1. N at the asymmetric 70° grain boundary (10 -6 -4 1)/(8 -6 -2 -9) in hcp Ru, lowest arrangement found, 1.99 solute atoms per nm²: DFT (PBEsol) (remark: not checked against measurements; a lower structure may exist) Ē_seg per solute atom from the most stable bulk Ru site, negative if bound -2.06 eV